DFT results

Within r²SCAN molecular dynamics, the recoil ejection of Br from the surface of Si(111), with one H on each top Si atom, then modified (H replaced by Br: 2.6 per nm²) (kick along the outward normal to the Br atom, which has 1 Br-Si bond to the surface and is outermost, 1.15 nm² cell at 0 K) (remark: not checked against measurements) is found to have an estimated outward kinetic energy of the ejected Br atom after a recoil of 4.817 eV of 0.19 eV and an estimated outward kinetic energy of the ejected Br atom after a recoil of 5.448 eV of 0.97 eV.